Computed values

At the LDA level, NbTaTiC₃ [I4mm] shows a density of states within about 0.4 eV of the Fermi energy of 0.332 states/eV per atom.
According to PBE+D3(BJ), a neutral Te vacancy in ZrSeTe [P3m1] (27-atom cell) has a density of states within about 0.4 eV of the Fermi energy of 0.378 states/eV per atom.